Formula & Symmetry & System & Functional & VBM depth below vacuum [eV] \\
\hline
PbSi2O5 & P21/c & (001) surface & DFT-r2SCAN & 5.82 \\
(100)-oriented orthorhombic YAgSe2 surface & Pnma & - & DFT-r2SCAN & 6.07 \\